{"compound": "MnSr₂S₂F₂", "space_group": "P-4m2", "system": "point defect Mn_Sr (q = 0), 28-atom cell, μi = μi(pure element)", "method": "r2SCAN", "remark": "doubtful: it includes the strain energy of another functional's geometry", "formation energy [eV]": 4.0}
{"compound": "NbK₃Se₂Te₂", "space_group": "Fmm2", "system": "point defect V_Nb (q = 0), 32-atom host supercell", "method": "r2SCAN", "remark": "doubtful: the result may have an error that comes from the set-up or the analysis", "mean outward shift of the defect site's first shell of neighbours [Å]": -0.685}
{"compound": "NbMoAl6", "space_group": "C2/m", "system": "(010) surface, 9.7 Å film", "method": "LDA", "density of states within about 0.2 eV of the Fermi level [states/eV per atom]": 0.339, "largest spin moment on one atom [μB]": 0.001}
{"compound": "TiTa₂HfSe₈", "system": "point defect P_Se (site 1 of 8) in a sheet, 1-in-32 replacement", "method": "r2SCAN", "remark": "doubtful: the cells may differ in a second way, such as a distortion that only some of them made, so their differences needn't come from the stated change", "substitution energy [eV]": 0.9}
{"compound": "Co4GaAl3", "space_group": "Pmmm", "method": "BEEF-vdW", "density of states within about 0.4 eV of the Fermi level [states/eV per atom]": 0.520}
{"compound": "Ga₈Ru₃Y₃", "space_group": "C2/m", "system": "point defect Ca_Y (16-fold site), 1-in-6 replacement", "method": "HISS", "density of states within about 0.4 eV of the Fermi level [states/eV per atom]": 0.353}
{"compound": "In₂Au₅Pd", "space_group": "Pbam", "system": "point defect Ag_In, 1-in-8 replacement", "method": "HSE06", "density of states within about 0.4 eV of the Fermi level [states/eV per atom]": 0.278}
{"compound": "Sn₄S₄Se₃Te", "space_group": "Pm", "method": "rev-vdW-DF2", "density of states within about 0.4 eV of the Fermi level [states/eV per atom]": 0.123}
{"compound": "Mg3Ir2PdIn3", "system": "(10-10) film, about 13 Å thick (on the ordered crystal's own axes), with Hg for the outermost In", "method": "r2SCAN", "calculated band gap [eV]": 0.0}
{"compound": "β-platinum dioxide", "system": "point defect V_O (q = 0), 24-atom host supercell, O-rich regime", "method": "PBEsol", "formation energy [eV]": 2.7}
{"compound": "Nb₄VO₁₂", "space_group": "P1", "method": "PBE0-1/3", "calculated widest gap near the Fermi level [eV]": 5.003, "calculated gap between filled and empty levels [eV]": 5.003, "largest spin moment on one atom [μB]": 0.821}
{"compound": "Pd₂Co₃", "space_group": "P6₃/mmc", "system": "point defect In_Pd, dopant: In, 6.25%", "method": "PBEsol", "density of states within about 0.4 eV of the Fermi level [states/eV per atom]": 0.981, "spin polarisation near the Fermi level [%]": -64.03, "net spin moment of the cell [μB]": 46.71, "largest spin moment on one atom [μB]": 1.916}
{"compound": "W₅Ta₂", "space_group": "R-3m", "system": "(0001)-oriented surface, film 19.3 angstroms in thickness", "method": "r2SCAN+SOC", "surface energy [J/m2]": 3.7}
{"compound": "AuBa", "space_group": "Pnma", "system": "(100)-oriented surface, film 12.4 angstroms in thickness", "method": "optB88-vdW", "remark": "doubtful: it includes the strain energy of another functional's geometry", "surface energy [J/m2]": 0.7}
{"compound": "La₃B₄", "space_group": "Immm", "system": "point defect V_B (q = 0) (site 1 of 2), 35-atom host supercell, B-rich regime", "method": "PBEsol", "formation energy [eV]": 2.0}
{"compound": "Hf4NbN5", "space_group": "I4/m", "system": "neutral N vacancy (next to 5 Hf and 1 Nb), 30-atom cell", "method": "WC", "density of states within about 0.4 eV of the Fermi level [states/eV per atom]": 0.310}